DFT results

Formula & Symmetry & Case & observed & Theory & Remark & γ$_{surf}$ [J/m2] \\
\hline
Hf$_{2}$PtNiGe$_{2}$ & R3m & (11-20) facet, 4.2 Å film & - & PBE & doubtful: it includes the strain energy of another functional's geometry & 1.80 \\
Mg$_{2}$CdO$_{3}$ & Immm & (010) facet, 6.7 Å film & - & LDA (VWN) & doubtful: it includes the strain energy of another functional's geometry & 0.94 \\
Ca3Ag3P2As & P-62m & (10-10) surface, 6.0 Å film & - & LDA & doubtful: it includes the strain energy of another functional's geometry & 1.28 \\
fluorite-type strontium fluoride & - & (111) facet, 6.8 Å film & surface energy = 0.43 J/m² (single crystal, (111) face, cleavage) & rSCAN & doubtful: it includes the strain energy of another functional's geometry & 0.45 \\
Al$_{2}$CS & R3m & (11-20) facet, 3.5 Å film & - & PBE+D2 & doubtful: it includes the strain energy of another functional's geometry & 0.93 \\
RuFe2Ni & P4/mmm & (110) surface, 4.2 Å film & - & PBE & doubtful: it includes the strain energy of another functional's geometry & 2.22 \\
TiGeO$_{4}$ & Cmmm & (010) facet, 12.9 Å film & - & r2SCAN & - & 1.07 \\
Pd & Fm-3m & (001) surface, 15.5 Å film & Pd (fcc, Fm-3m): mean surface energy = 2.1 J/m² & WC & doubtful: it includes the strain energy of another functional's geometry & 1.90 \\
zincblende gallium(III) arsenide & - & (110) facet, 4.0 Å film & surface energy = 0.76 J/m² ((110) face, fracture surface energy) & PBE+D3(BJ) & doubtful: it includes the strain energy of another functional's geometry & 0.67 \\
NiB & Cmcm & (001) surface, 4.5 Å film & - & LDA & doubtful: it includes the strain energy of another functional's geometry & 3.02 \\
SnHfO$_{4}$ & I4$_{1}$md & (110) facet, 4.8 Å film & - & r2SCAN & - & 1.49 \\
ordered GeS$_{0.5}$Te$_{0.5}$ & Cm & (010) facet, 13.9 Å film & - & PBEsol & - & 0.36 \\